First-principles data

Task: estimate the PBEsol result for GeHf$_{2}$O$_{8}$Si (Pm, monoclinic).
Answer: mean interatomic distance between hafnium and its 6 nearest neighbouring atoms 2.057 Å

Q: What does PBE give for Hf$_{3}$O$_{8}$Ti (Immm, orthorhombic)?
A: The mean interatomic distance between hafnium and its 6 nearest neighbouring atoms is 2.089 Å.

Task: estimate the LDA result for HfSnGeSiO8 (P-1).
Answer: mean interatomic distance between hafnium and its 6 nearest neighbouring atoms 2.041 Å

Q: What does r2SCAN give for C$_{2}$Hf$_{3}$N$_{4}$Zr$_{3}$ (Pm, monoclinic)?
A: The mean interatomic distance between hafnium and its 6 nearest neighbouring atoms is 2.297 Å and the mean interatomic distance between zirconium and its 6 nearest neighbouring atoms is 2.297 Å.